Calculated properties

Q: What does HSE06+D3 give for ScHAt₂ [P6₃/mmc]?
A: The density is 7.495 g cm⁻³, the mean nearest-neighbour (NN) spacing is 2.647 Å, the a-axis lattice constant is 3.875 Å, the length of lattice vector c is 15.88 Å and the mean distance between the scandium site and the 3 closest atoms is 2.237 Å.

Q: What does r2SCAN give for calcium bismuth tin oxide (CaBi₂SnO₆) [R3] (remark: without LO-TO splitting)?
A: The highest-frequency Γ mode without LO–TO splitting is 622 cm-1.